Experiment gives Al0.25Ga0.75N (alloy, amorphous) an optical gap of 4.1 eV (film, from transmission cutoff near 300 nm, UV-visible transmission). According to r2SCAN meta-GGA, Pb_Al in Ga3AlN4 in #156 (doped at 1 in 4, biaxially strained by +3% in the (0001) plane) has a computed maximum gap around the Fermi energy of 1.540 eV and a computed ε(lowest unoccupied) − ε(highest occupied) of 0.000 eV. At the HSE06@PBE level, L-SbOF shows a computed maximum gap around the Fermi energy of 4.237 eV and a computed ε(lowest unoccupied) − ε(highest occupied) of 4.237 eV.